Cs2AgI in P4/mmm by MGGAC → calculated electronic band gap 0.93 eV
beta-MoB in Cmcm, +0.5% biaxial strain in the (010) plane by hybrid DFT (HSE06) (remark: without LO-TO splitting) → highest optical phonon frequency at Γ 678 cm⁻¹
BaCl4 in P-1 by DFT (PBEsol) → bulk modulus B 18 GPa
TiWInC in P-6m2 by PET-OMAD-S (machine-learned potential) → elastic modulus C44 90.34 GPa, Hill-averaged Poisson ratio 0.273, polycrystalline P-wave velocity 5.103 km/s, shear sound speed (polycrystalline) 2.853 km/s, Debye temperature from elastic constants 389.2 K
B2AsSb in P-4m2 by evGW0@PBEsol → calculated E_g (direct) 1.415 eV
Bi2S3 in R-3c, +0.8% uniaxial strain along [0001] by DFT (r2SCAN) → lowest zone-center optical phonon frequency (negative if imaginary) 38.23 cm⁻¹
ordered Ba0.5Ca0.5HN in I41md by TPSS → CBM effective mass 0.31 m_0
ordered Zn0.5Cd0.5I2 in P2221 by DFT (r2SCAN) → formation energy -0.87 eV/atom
Ga2PAs in P3m1, -1% biaxial strain in the (0001) plane by vdW-DF2 → elastic strain energy 2.199 meV per atom, mean in-plane normal stress in the tension-positive convention -1.454 GPa
TaWMoAs3 in R3, on the lattice of TaWMoP3 by vdW-DF-cx → D(E) averaged from about 0.2 eV below to about 0.2 eV above E_F 0.487 states/eV per atom
ordered W0.5Mo0.5S1.5Se0.5 in P3m1, +1.2% [0001] uniaxial strain by GFN1-xTB (tight binding) (remark: doubtful: it relaxed to a cell whose proportions differ from the given one's by over 8%) → mean atomic volume 17.9 Å³ per atom
TiNb2 in Fd-3m by BLYP → D(E) averaged from about 0.2 eV below to about 0.2 eV above E_F 2.233 states/eV per atom
Ba2VS2Se2 in I4/mmm by DFT (r2SCAN) → net magnetization 0.14 μB per atom
lithium zinc bromide (Li2ZnBr4) in I-4 by DFT (PBEsol) → elastic modulus C44 8.55 GPa, largest normal-mode wavenumber at the simulation cell's Brillouin-zone center 329.0 cm⁻¹, Hill-averaged Poisson ratio 0.302, polycrystalline P-wave velocity 2.516 km/s, shear sound speed (polycrystalline) 1.340 km/s, Debye temperature from elastic constants 149.6 K
PbGeSi4 in P3m1 by DFT (PBEsol) → elastic modulus C33 131.2 GPa, elastic modulus C44 32.42 GPa, Hill-averaged Poisson ratio 0.286, polycrystalline P-wave velocity 4.942 km/s, shear sound speed (polycrystalline) 2.705 km/s, Debye temperature from elastic constants 314.9 K
MoAl in P63/mmc by hybrid DFT (HSE06) → D(E) averaged from about 0.2 eV below to about 0.2 eV above E_F 0.485 states/eV per atom, Fermi-surface average of v_F 7.339 10⁵ m/s
ordered In0.25Ga0.75Te0.5Se0.5 in R3m, +1% biaxial (0001) strain at constant perpendicular cell length by HSE06+D3(BJ) (remark: without LO-TO splitting) → highest optical phonon frequency at Γ 296 cm⁻¹
NbAuAl2 in P4/mmm by hybrid DFT (HSE06) → lowest zone-center optical phonon frequency (negative if imaginary) 54.68 cm⁻¹
ordered Mg0.2Cd0.4Zn0.4S in Imm2, (001) in-plane biaxial strain of +0.5% by DFT (r2SCAN) → calculated E_g (direct) 2.186 eV
La2W4PbSiGe2C2 in I4mm by LAK (remark: doubtful: it includes the strain energy of another functional's geometry) → formation energy referenced to the I4mm phases of La2W4SiGe3C2 and La2W4Pb3SiC2 0.507 meV per atom
CaPdCuZn in R3m by hybrid DFT (HSE06) → calculated electronic band gap 0.00 eV
HfMoSi2C4 in P3m1, (0001) in-plane biaxial strain of -2% by DFT (r2SCAN) → elastic strain energy 13.13 meV per atom, mean in-plane normal stress in the tension-positive convention -8.636 GPa
Sr2Zn3 in Immm by MACE-MPA-0 (machine-learned potential) (remark: without LO-TO splitting) → highest optical phonon frequency at Γ 158 cm⁻¹
LaMoN3 in Pmc21 by PET-OMat-S+D3(BJ) (machine-learned potential) (remark: doubtful: it relaxed to a cell whose proportions differ from the given one's by over 8%) → lowest zone-center optical phonon frequency (negative if imaginary) -122.6 cm⁻¹